DFT (r2SCAN) gives a neutral missing N atom (VN) (site 2 of 3) in tetragonal HfTi5C3N3 (space group P4mm, No. 99) (48-atom simulation cell) a density of states within about 0.4 eV of the Fermi level of 0.305 states/eV per atom. hybrid DFT (HSE06) gives Ge substituting for Ni in Ba2NiBiO6 (space group Fm-3m) (1 in 4) a density of states within about 0.4 eV of the Fermi level of 0.130 states/eV per atom.